Simulation summary

Zr(C<sub>6</sub>H<sub>5</sub>O<sub>3</sub>)(OH)(H<sub>2</sub>O)<sub>4</sub>²⁺ (aq), pentagonal bipyramidal, singlet, ligand bound by 1 carbonyl O and 1 phenolic O; ligand, in any protonation state: maltolate | B3LYP-D4/C-PCM with no outer waters | max. harmonic vib. freq. 3870 cm-1
uncharged aqueous species [Mo(C<sub>2</sub>H<sub>3</sub>O<sub>2</sub>)(OH)<sub>3</sub>(H<sub>2</sub>O)<sub>2</sub>], distorted octahedral, triplet, ligand bound by 1 carboxyl O; ligand, in any protonation state: acetate | B3LYP-D4/C-PCM with no outer waters | max. harmonic vib. freq. 3827 cm-1